{"formula": "Ti3Mn3Sb2O16", "sg": "P1", "xc": "r²SCAN+U", "elastic constant C44 [GPa]": 51.0, "elastic constant C55 [GPa]": 52.2, "elastic constant C66 [GPa]": 66.9, "elastic constant C14 [GPa]": -2.2, "elastic constant C15 [GPa]": 8.5, "elastic constant C16 [GPa]": -0.8}